TiN(111), with a full layer of O in the places of the next N, and H on one O in three, C atom (in C11H24HfN3, which has no bond to the surface; bonded to H, 2 C and Hf; one of 5 alike) of reacted HfCp(NMe2)3 (turned into C11H24HfN3 (with H from the slab, with no bond to the surface)), coverage 0.62 per nm²
functional: r2SCAN ΔSCF on r2SCAN+rVV10 geometries
remark: not checked against measurements; an idealized termination; other products may be lower
initial-state part of the C 1s shift (relative to C bonded to H, 2 C and Hf in gaseous HfCp(NMe2)3, after adding the adsorbate-free surface's work function): 1.33 eV

Ni(CO)$_{2}$(ads) → Ni(CO)(ads) + CO(ads) on NiSi$_{2}$(111) (Si termination, Ni precoverage 15.6 nm⁻²), lateral cell area: 1.15 nm²
functional: r2SCAN+rVV10//rev-vdW-DF2
remark: this method puts whole depositions too far uphill
Δ$_{r}$E for separately adsorbed species: 0.15 eV

amorphous In-Zn oxide (In:Zn = 1:2), O atom (neighbours Zn at 1.99 Å (which has 4 O), Zn at 2.01 Å (4 O), Zn at 2.01 Å (4 O), In at 2.08 Å (4 O); 2.63 Å from the defect) at an O vacancy (charge 0; the missing O was bonded to 2 In and 1 Zn; nearest metals In at 1.6 Å, Zn at 1.6 Å, In at 2.1 Å, Zn at 2.9 Å and Zn at 3.2 Å)
functional: HSE06 on r2SCAN geometries
remark: such values missed their lab check; a learned potential made the glass
¹⁷O quadrupolar coupling constant C_Q: 2.41 MHz
asymmetry η$_{Q}$ of the quadrupole coupling tensor: 0.76

initially bare Mo(100), after adsorbing 5.1 H per nm², reaction 1/2 H2(g) → H(surface), 0.79 nm² cell
functional: rev-vdW-DF2//r2SCAN+rVV10
remark: r2SCAN+rVV10 missed its lab check; a rebuilt layer, which a real surface needn't reach; r2SCAN+rVV10's magnetism here may be an artefact
mean reaction energy between zero coverage and this coverage: -0.66 eV
interval-averaged reaction energy (coverage from 2.5/nm² to the current coverage): -0.58 eV

diamond-cubic Ge, In substitutional paired with a N substitutional, at the measured lattice, charge -1, spin 1/2, about C3v symmetry, nucleus: Ge with 4 Ge at 2.44 to 2.50 Å, 2.5 Å from the atom with the most spin, mean of 6 alike
functional: HSE06
remark: the cell is far too small for this state; sensitive to the k-mesh; rough, as it's sensitive to the k-mesh; the isotropic part lacks core polarization
⁷³Ge Fermi contact hyperfine interaction: -14.8 MHz
uniaxial part (A∥ − A$_{iso}$)/2 of the Ge-73 hyperfine tensor: -0.69 MHz

the reaction BH3* → BH2* + H* on Ir(111) precovered with 1.9 acac per nm², 1.61 nm² cell, acac: acetylacetonate
functional: rev-vdW-DF2
remark: not checked against measurements
Δ$_{r}$E for separately adsorbed species: 0.01 eV

amorphous In-Ga oxide (In:Ga = 1:2), Ga atom (bonded to 4 O; 3.70 Å from the defect) at an O vacancy with one H 4.3 Å away (charge +1; as H on metal; the missing O was bonded to 1 In and 2 Ga; the metals nearest to the vacant site are Ga at 1.9 Å, In at 2.0 Å, Ga at 2.3 Å, In at 2.9 Å and Ga at 3.5 Å)
functional: r2SCAN
remark: such values missed their lab check; a learned potential made the glass
⁷¹Ga QCC (C_Q): -14.3 MHz
asymmetry η$_{Q}$ of the quadrupole coupling tensor: 0.83

amorphous oxide with a metal composition of In:Ga:Zn = 1:4:1, O atom (bonded to 2 Ga and 1 Zn; 2.66 Å from the defect) at an O vacancy (charge 0; the missing O was bonded to 2 Ga and 1 Zn; nearest metals Ga at 1.6 Å, Zn at 1.7 Å, Ga at 2.2 Å, Ga at 2.6 Å and In at 3.3 Å)
functional: r2SCAN
remark: not checked against measurements; a learned potential made the glass; with the core hole its sign may differ
initial-state chemical shift of the O 1s binding energy from its mean in the defect-free film: -0.21 eV
O 1s binding energy shift without final-state effects, relative to the same atom in the absence of the defect: 0.04 eV